formula & space group & system & method & remark & result \\
\hline
monoclinic hafnium(IV) oxide & - & F–Nb complex (F$_{O}$–Nb$_{Hf}$), charge +1, spin 1/2, on the O site with 3 Hf at a mean 2.08 Å, about C1 symmetry, nucleus: Hf with 7 O at 2.04 to 2.28 Å, 3.47 Å from the atom with the most spin & DD-PBE0 on HSE06 geometries & - & net spin on the atom (in its Voronoi cell) 0.003 electrons \\
4H-carborundum & - & Be–H complex (Be$_{Si}$–H$_{i}$), 4H polytype, charge 0, spin 1/2, on the quasi-cubic site of Si, about C1 symmetry, nucleus: Si with 4 C at 1.87 to 1.90 Å, 1.87 Å from the atom with the most spin & HSE06 hybrid DFT & - & net spin on the atom (in its Voronoi cell) 0.004 electrons; net s spin on the atom (in its PAW sphere) -0.002 electrons; net p spin on the atom (in its PAW sphere) -0.002 electrons; net d spin on the atom (in its PAW sphere) 0.008 electrons \\
diamond cubic Si & Fd-3m & Ga on Si's site next to Se on Si's site, charge 0, spin 1/2, about C3v symmetry, nucleus: Si with 4 Si at 2.36 Å, 4.49 Å from the atom with the most spin, mean of 3 alike & HSE06 hybrid DFT & probably depends on the cell's size & net spin on the atom (in its Voronoi cell) 0.001 electrons; net s spin on the atom (in its PAW sphere) 0.001 electrons \\